Calculated properties

| Formula | Symmetry | Functional | Remark | Result |
|---|---|---|---|---|
| trigonal Ga2AlAs3 | No. 157 | PET-OMat-S (machine-learned potential) | - | Hill shear modulus 38.84 GPa; Hill-averaged Young's modulus 96.30 GPa; elastic constant C11 117.8 GPa; elastic constant C12 40.96 GPa; elastic constant C13 25.25 GPa; elastic constant C33 136.1 GPa |
| trigonal W2MoGeC4 | No. 156 | PET-OMat-S (machine-learned potential) | - | Hill shear modulus 48.39 GPa; Hill-averaged Young's modulus 134.8 GPa; elastic constant C11 260.8 GPa; elastic constant C12 158.8 GPa; elastic constant C13 171.3 GPa; elastic constant C33 405.0 GPa |
| Cr3Si-type Ta3Pt | - | HISS | - | Hill shear modulus 129.8 GPa; Hill-averaged Young's modulus 332.5 GPa; elastic constant C11 506.5 GPa; elastic constant C12 126.8 GPa; elastic constant C44 100.1 GPa; Hill-averaged Poisson ratio 0.281 |
| orthorhombic CaAlGaSe4 | No. 40 | GGA-PBEsol | - | Hill shear modulus 21.98 GPa; Hill-averaged Young's modulus 55.18 GPa; Hill-averaged Poisson ratio 0.255; aggregate compressional wave velocity VP 3.898 km/s; S-wave velocity of the polycrystalline material 2.235 km/s |
| tetragonal BaLaPd2 | No. 123 | PET-MAD-S 1.6 (machine-learned potential) | - | Hill shear modulus 13.51 GPa; Hill-averaged Young's modulus 37.06 GPa; elastic constant C11 77.33 GPa; elastic constant C12 40.10 GPa; elastic constant C13 27.35 GPa; elastic constant C33 87.16 GPa |
| cubic MgZr3P | No. 221 | MACE-MPA-0 (machine-learned potential) | - | Hill shear modulus 35.39 GPa; Hill-averaged Young's modulus 93.47 GPa; elastic constant C11 206.9 GPa; elastic constant C12 26.79 GPa; elastic constant C44 16.68 GPa; Hill-averaged Poisson ratio 0.321 |
| Cs2Zn3Zr2S8 | P-1 | GGA-PBEsol | - | Hill shear modulus 13.89 GPa; Hill-averaged Young's modulus 35.82 GPa; Hill-averaged Poisson ratio 0.289; aggregate compressional wave velocity VP 3.511 km/s; S-wave velocity of the polycrystalline material 1.912 km/s |
| monoclinic In3GaN2SbAs | No. 8 | SevenNet-0 (machine-learned potential) | doubtful: it relaxed to a cell whose proportions differ from the given one's by over 8% | Hill shear modulus 10.65 GPa; Hill-averaged Young's modulus 29.91 GPa; maximum zone-centre phonon frequency ω_max of the modelled cell 403.8 cm⁻¹; Hill-averaged Poisson ratio 0.404; aggregate compressional wave velocity VP 3.300 km/s; S-wave velocity of the polycrystalline material 1.322 km/s |
| tetragonal V2Mn3 | No. 139 | PET-OMat-S (machine-learned potential) | - | Hill shear modulus 104.3 GPa; Hill-averaged Young's modulus 265.2 GPa; elastic constant C11 362.2 GPa; elastic constant C12 106.7 GPa; elastic constant C13 106.0 GPa; elastic constant C33 373.4 GPa |
| orthorhombic Ti2TaSn | No. 63 | PET-OMat-S (machine-learned potential) | - | Hill shear modulus 59.22 GPa; Hill-averaged Young's modulus 154.3 GPa; Hill-averaged Poisson ratio 0.303; aggregate compressional wave velocity VP 4.808 km/s; S-wave velocity of the polycrystalline material 2.555 km/s; elastic Debye temperature θD 323.8 K |
| RbBeAs | P-6m2 | GGA-PBEsol | - | Hill shear modulus 29.88 GPa; Hill-averaged Young's modulus 72.00 GPa; elastic constant C11 111.7 GPa; elastic constant C12 27.30 GPa; elastic constant C13 7.53 GPa |
| rhombohedral HgCd6SeTe6 | No. 160 | PET-OMat-S+D3(BJ) (machine-learned potential) | - | Hill shear modulus 11.04 GPa; Hill-averaged Young's modulus 30.28 GPa; elastic constant C11 58.04 GPa; elastic constant C12 31.45 GPa; elastic constant C13 27.75 GPa; elastic constant C33 64.32 GPa |
| MgCd2SSe2 | P3m1 | PET-OMat-S (machine-learned potential) | - | Hill shear modulus 32.52 GPa; Hill-averaged Young's modulus 83.32 GPa; elastic constant C11 108.5 GPa; elastic constant C12 41.69 GPa; elastic constant C13 40.86 GPa; elastic constant C33 107.1 GPa |
| monoclinic ordered Cd0.25Zn0.75WO4 | No. 3 | PET-OMAD-S+D3(BJ) (machine-learned potential) | - | Hill shear modulus 50.91 GPa; Hill-averaged Young's modulus 137.5 GPa; Hill-averaged Poisson ratio 0.351; aggregate compressional wave velocity VP 5.237 km/s; S-wave velocity of the polycrystalline material 2.511 km/s; elastic Debye temperature θD 376.4 K |
| orthorhombic GaAl2N3 | No. 44 | PET-OMAD-S (machine-learned potential) | - | Hill shear modulus 109.1 GPa; Hill-averaged Young's modulus 274.8 GPa; Hill-averaged Poisson ratio 0.259; HV (empirical estimate) 16.48 GPa; aggregate compressional wave velocity VP 8.885 km/s; S-wave velocity of the polycrystalline material 5.065 km/s |
| monoclinic K2NiF2Br2 | No. 12 | MACE-MPA-0 (machine-learned potential) | - | Hill shear modulus 9.67 GPa; Hill-averaged Young's modulus 25.00 GPa; Hill-averaged Poisson ratio 0.293; aggregate compressional wave velocity VP 3.213 km/s; S-wave velocity of the polycrystalline material 1.739 km/s; elastic Debye temperature θD 198.0 K |
| MgZr2Rh | P4mm | PET-MAD-S 1.6 (machine-learned potential) | - | Hill shear modulus 41.57 GPa; Hill-averaged Young's modulus 106.5 GPa; elastic constant C11 144.8 GPa; elastic constant C12 60.69 GPa; elastic constant C13 63.82 GPa; elastic constant C33 86.22 GPa |
| Hg2Zn3SSe4 | R3m | PET-OMat-S (machine-learned potential) | - | Hill shear modulus 21.13 GPa; Hill-averaged Young's modulus 55.62 GPa; elastic constant C11 81.23 GPa; elastic constant C12 34.58 GPa; elastic constant C13 31.81 GPa; elastic constant C33 95.31 GPa |
| rhombohedral ordered Cs1.5Li1.5As | No. 166 | GGA-PBEsol | - | Hill shear modulus 5.49 GPa; Hill-averaged Young's modulus 14.73 GPa; elastic constant C11 25.62 GPa; elastic constant C12 9.15 GPa; elastic constant C13 11.30 GPa |
| triclinic W3NbMo2Ru3Ni3 | No. 2 | GGA-PBEsol | - | Hill shear modulus 124.5 GPa; Hill-averaged Young's modulus 326.3 GPa; maximum zone-centre phonon frequency ω_max of the modelled cell 257.9 cm⁻¹; alloy formation enthalpy from the Pmmm parent compounds WMoRuNi and WNbRuNi -3.808 meV/atom; Hill-averaged Poisson ratio 0.310; aggregate compressional wave velocity VP 5.854 km/s |
| BaSrCdB2O6 | Cm | HISS | - | Hill shear modulus 41.30 GPa; Hill-averaged Young's modulus 108.3 GPa; maximum zone-centre phonon frequency ω_max of the modelled cell 1305 cm⁻¹; alloy formation enthalpy from the C2/m parent compounds Ba2CdB2O6 and Sr2CdB2O6 9.285 meV/atom; Hill-averaged Poisson ratio 0.312; aggregate compressional wave velocity VP 5.326 km/s |
| triclinic Ag2CuAsO4 | No. 1 | SevenNet-0 (machine-learned potential) | - | Hill shear modulus 15.04 GPa; Hill-averaged Young's modulus 41.72 GPa; Hill-averaged Poisson ratio 0.387; aggregate compressional wave velocity VP 3.665 km/s; S-wave velocity of the polycrystalline material 1.575 km/s; elastic Debye temperature θD 218.2 K |
| orthorhombic ordered Cd0.2Hg0.4Zn0.4Te | No. 44 | PET-OMAD-S (machine-learned potential) | - | Hill shear modulus 15.63 GPa; Hill-averaged Young's modulus 41.86 GPa; Hill-averaged Poisson ratio 0.339; aggregate compressional wave velocity VP 3.096 km/s; S-wave velocity of the polycrystalline material 1.528 km/s; elastic Debye temperature θD 161.2 K |
| rhombohedral ordered Mg0.25Hg0.75Se0.25Te0.75 | No. 160 | GGA-PBEsol | - | Hill shear modulus 12.97 GPa; Hill-averaged Young's modulus 35.06 GPa; elastic constant C11 59.28 GPa; elastic constant C12 29.44 GPa; elastic constant C13 26.94 GPa; elastic constant C33 69.21 GPa |
| Sn4GeSe5 | R-3m | r²SCAN | - | Hill shear modulus 34.44 GPa; Hill-averaged Young's modulus 85.40 GPa; elastic constant C11 97.65 GPa; elastic constant C12 25.37 GPa; elastic constant C13 40.48 GPa; elastic constant C33 84.76 GPa |
| cubic TaCu3 | No. 221 | EAM (force field) | - | Hill shear modulus 59.44 GPa; Hill-averaged Young's modulus 160.4 GPa; elastic constant C11 218.8 GPa; elastic constant C12 157.2 GPa; elastic constant C44 92.10 GPa; Hill-averaged Poisson ratio 0.350 |
| ScZnPO | P4/nmm | PET-OMAD-S (machine-learned potential) | - | Hill shear modulus 28.08 GPa; Hill-averaged Young's modulus 76.35 GPa; elastic constant C11 214.4 GPa; elastic constant C12 56.63 GPa; elastic constant C13 38.20 GPa; elastic constant C33 140.6 GPa |
| tetragonal V2TaSi2 | No. 127 | MACE-MPA-0 (machine-learned potential) | - | Hill shear modulus 113.3 GPa; Hill-averaged Young's modulus 284.9 GPa; elastic constant C11 375.5 GPa; elastic constant C12 130.0 GPa; elastic constant C13 128.3 GPa; elastic constant C33 261.4 GPa |
| orthorhombic BaSrCaF6 | No. 44 | GGA-PBEsol | - | Hill shear modulus 29.64 GPa; Hill-averaged Young's modulus 78.14 GPa; maximum zone-centre phonon frequency ω_max of the modelled cell 343.9 cm⁻¹; alloy formation enthalpy from the Immm parent compounds Ba2CaF6 and Sr2CaF6 8.291 meV/atom; Hill-averaged Poisson ratio 0.318; aggregate compressional wave velocity VP 5.058 km/s |
| monoclinic Y2ZnSnN4 | No. 6 | GGA-PBEsol | - | Hill shear modulus 29.74 GPa; Hill-averaged Young's modulus 80.89 GPa; Hill-averaged Poisson ratio 0.360; aggregate compressional wave velocity VP 4.933 km/s; S-wave velocity of the polycrystalline material 2.309 km/s |
| trigonal SrRuIrO6 | No. 149 | SevenNet-l3i5 (machine-learned potential) | - | Hill shear modulus 29.52 GPa; Hill-averaged Young's modulus 79.14 GPa; elastic constant C11 168.9 GPa; elastic constant C12 97.43 GPa; elastic constant C13 54.21 GPa; elastic constant C33 79.48 GPa |
| triclinic RbCdAsBr3Cl3 | No. 1 | GGA-PBEsol | - | Hill shear modulus 5.28 GPa; Hill-averaged Young's modulus 14.09 GPa; Hill-averaged Poisson ratio 0.334; aggregate compressional wave velocity VP 2.470 km/s; S-wave velocity of the polycrystalline material 1.232 km/s |